Calculated properties

compound; case; functional; remark; result
second transition state in the aqueous cleavage of the Si-O bond of Si(NH2)(OH)2-OSiH3 (a cluster model of silicon oxynitride) by F⁻; "3 further explicit waters, etchant at 1 mol/L, associative path; at this point: Si-O breaks"; ωB97M-V/SMD//B3LYP-D4; -; "Wiberg bond index of the Si–O bond to the leaving group 0.14; IAO-derived charge of the silicon center 1.92 e; IAO charge on the leaving O -1.06 e"
C2H4* dissociation to 2 CH2* on the Si/Ti termination of Ti5Si3(0001); -; harmonic transition-state theory on optB88-vdW//rev-vdW-DF2; "the same calculation in rev-vdW-DF2 missed its lab check on barriers; its magnetic state may differ from rev-vdW-DF2's; the program warned about an electronic state"; log10 of the reverse rate coefficient in s⁻¹ per surface site at 300 °C, for unit coverages of the reacting species -3.0
loss of H⁻ from RuH(CO)4 on gas-phase electron attachment to leave neutral Ru(CO)4; -; ωB97M-V//ωB97X-D3(BJ); not checked against measurements; thermochemical threshold at 0 K 1.66 eV
O2 on the Al/Rh-terminated (110) surface of RhAl; -; RPBE//rev-vdW-DF2; "the same calculation in rev-vdW-DF2 missed its lab check on binding energies; some starts fell apart, so it may be short-lived"; "Gibbs adsorption energy within the harmonic approximation at 200 °C and 10 Pa 0.51 eV; Gibbs adsorption energy within the harmonic approximation at 300 °C and 10 Pa 0.75 eV; Gibbs adsorption energy within the harmonic approximation at 400 °C and 10 Pa 1.00 eV"
aqueous cleavage of the Ti-N bond of Ti(NH2)3-NHTi(NH2)3 (a cluster model of a nitrogen-rich nitride of Ti) by F⁻; extra explicit waters: 3, etchant: 1 M, path: new group binds to the metal first; ωB97M-V/C-PCM//B3LYP-D4; "this method missed its lab check; includes the metal's uptake of water; the metal may hold too few waters; forms with a further bridge, which can be much lower, were left out"; "ΔG(separated reactants → reactant complex) at 25 °C -220.4 kJ/mol; activation free energy from the separated reactants to the first transition state (Ti–F bond formation) at 25 °C -207.6 kJ/mol; ΔG of the intermediate vs. separated reactants (bond intact, new ligand other than H2O on the metal, 25 °C) -262.1 kJ/mol; ΔG of the product complex vs. separated reactants (25 °C) -251.3 kJ/mol"
interface model of orthorhombic Hf0.5Zr0.5O2(100) on a-Al2O3; "Zr atom (bonded to 7 O at 2.06 to 2.34 Å; 4.1 Å into the orthorhombic Hf0.5Zr0.5O2 from the interface) in a stack"; PBEsol ΔSCF on HSE06 geometries; "atoms' shifts narrowly missed their lab check; one small model of the interface; the alloy is an ordered stand-in"; "Zr 3d core-level shift relative to the mean binding energy inside orthorhombic Hf0.5Zr0.5O2 0.16 eV; initial-state part of the Zr 3d shift (relative to the mean line inside the orthorhombic Hf0.5Zr0.5O2) 0.16 eV; final-state (screening) part of the Zr 3d shift (relative to the mean line inside the orthorhombic Hf0.5Zr0.5O2) 0.00 eV"
polar orthorhombic (Pca21) ZrO2 with Ce on 6.25% of the cation sites; clamped to the polar phase's (001) plane at -2% biaxial strain, in its own lowest orientation, one quasi-random Zr30Ce2O64 cell; r2SCAN+rVV10; not checked against measurements; energy relative to the polar orthorhombic Pca2_1 film -23.8 meV per formula unit
4H-SiC; F_i-Si_C, 4H phase, q = -1, C lattice site with 4 C–Si distances of 1.88–1.90 Å; DFT (r2SCAN); such values missed their lab check; "carbon 1s initial-state chemical shift in binding energy, referenced to the perfect lattice and averaged over the 2 atoms in the lower-valued of 2 distinct sets lying 2.6 Å from the centre of the defect -0.71 eV; initial-state ΔEB(C 1s) w.r.t. perfect crystal (avg. of 2 atoms at r = 2.6 Å from defect center, higher-valued of 2 site types at this r) -0.63 eV; C 1s XPS binding energy shift from the pristine host (initial-state approximation, one atom 3.4 Å away from the defect center) -0.82 eV; initial-state C 1s core-level shift (CLS) in binding energy vs. pristine bulk, mean over 2 atoms 4.0 Å from the defect centre -0.26 eV"